First-principles data

Within DFT-PBEsol, a neutral vacant Pt site (Va<sub>Pt</sub>) in PtPdTe<sub>2</sub>Se<sub>2</sub> in Pc (24-atom supercell, referenced to the pure elements) (remark: doubtful) is found to have a formation energy of 0.75 eV.
A neutral vacant Al site (Va<sub>Al</sub>) (site 1 of 3) in Al<sub>3</sub>B<sub>3</sub>P<sub>4</sub>As<sub>2</sub> in Cm (48-atom supercell, referenced to the pure elements) was studied in SevenNet-l3i5 (machine-learned potential), where its formation energy equals 0.72 eV.
Within PET-OMat-S (machine-learned potential), a neutral vacant Y site (Va<sub>Y</sub>) (site 1 of 2) in Y<sub>2</sub>ZnGa<sub>3</sub> in P3m1 (24-atom supercell, referenced to the pure elements) is found to have a formation energy of 2.19 eV.
Within DFT-r2SCAN, neutral F in an interstitial position (F<sub>i</sub>) in ordered CsBr<sub>0.6</sub>I<sub>0.4</sub> in C2/m (30-atom supercell, referenced to the pure elements) is found to have a formation energy of -0.94 eV.